Computed values

* GaAs (111)A covered by SmSI (0001), lattice match 3: r²SCAN+rVV10 work of separation 0.225 J/m², shortest distance across 3.45 Å, interface dipole -0.282 eV
* MnSb (10-10)/NaN3 (11-20) contact: r²SCAN+rVV10 with HSE06 band edges (remark: this method failed a lab check: a barrier's change between two metals on one substrate) electron barrier 1.59 eV, hole barrier 3.64 eV
* monoclinic Al2O3 (100)/GaAs (110), lattice match 2: r²SCAN+rVV10 with HSE06 band edges valence offset (film less substrate) -2.32 eV, conduction offset (film less substrate) 3.01 eV [experiment: the interface of GaAs with Al2O3: valence band offset 3.67 eV (GaAs's edge is the higher, film, HR-XPS core-level), conduction band offset 2.09 eV (Al2O3's edge is the higher, (100) face, ALD film on S-passivated n-GaAs, XPS and energy loss)]
* AlSb0.125As0.875/GaSb0.0625As0.9375 heterostructure on a (001) GaAs0.5Sb0.5 substrate: HSE06 + SOC electron barrier from the first layer into the second -0.444 eV, hole barrier from the first layer into the second -0.493 eV, computed first layer's gap 1.54 eV, computed second layer's gap 0.606 eV
* P21/c Ag2SiS3(10-1) on Fd-3m Si(111): r²SCAN+rVV10 shortest distance across 2.20 Å
* Fm-3m KI(100) on R-3c Al2O3(01-12): r²SCAN+rVV10 with HSE06 band edges valence offset (film less substrate) 1.41 eV, conduction offset (film less substrate) -2.07 eV
* rhombohedral LaAlO3 (0001) covered by FePt (101), lattice match 2: r²SCAN+rVV10 shortest distance across 1.94 Å, interface dipole 1.87 eV
* P42/mnm CoF2(100) on P42/mnm ZnSb2O6(100): r²SCAN+rVV10 work of separation 2.27 J/m², shortest distance across 1.93 Å, interface dipole -0.149 eV
* P6/mmm YB2(11-20) on P4/mmm Ba2Nb5O9(001): r²SCAN+rVV10 work of separation 1.78 J/m², shortest distance across 2.22 Å, contact potential -0.0595 eV
* rhombohedral CuAlO2 (11-20) covered by HoTe (100): r²SCAN+rVV10 shortest distance across 2.24 Å, interface dipole 0.392 eV
* Sc (10-10)/BiOCl monolayer contact: r²SCAN+rVV10 (remark: the sheet didn't stay whole) unrelaxed work of separation 4.72 J/m², spacing 1.31 Å, work function of the contact 3.68 eV, change of vacuum level on adding the sheet 1.69 eV
* Mn3Hf gate on SiO2: r²SCAN (remark: a learned potential made the glass) effective work function 3.94 eV, work function of the parted electrode 3.59 eV, unrelaxed work of separation 2.48 J/m²